RuCo3Al4 (space group P4/mmm) by HSE06 → ΔH_f -0.55 eV atom⁻¹
Zr3Ge3N8 (space group R-3m) by PBEsol → Debye temperature Θ_D from the average sound velocity 519.0 K
Rb₂AuInBr₄ (space group P2/m, #10) by r²SCAN → orientationally averaged electronic relative permittivity ε_r,∞ 3.208, polarization-averaged long-wavelength refractive index 1.791
ZrTa₂Ge₂Si₄ (space group C222, #21) by AM05 (remark: doubtful: it includes the strain energy of another functional's geometry) → ΔH_f -0.57 eV atom⁻¹
Mg₄Hg₂Te₃S₃ (space group P1, #1) by HSE06 → calculated E_gap 1.92 eV
ordered Zr₁.₅Ti₁.₅Te₂ (space group Amm2, #38), +2% uniaxial strain along [100], other dimensions held by HSE06+D3(BJ) → calculated E_gap 0.00 eV
CaCu₂P₂ (space group P3̄m1, #164) by PET-OMAD-S (machine-learned potential) → volume 16.8 A^3/atom
perovskite gadolinium scandate, -1% uniaxial strain along [001] by BEEF-vdW → largest atomic spin magnetic moment 6.759 μ_B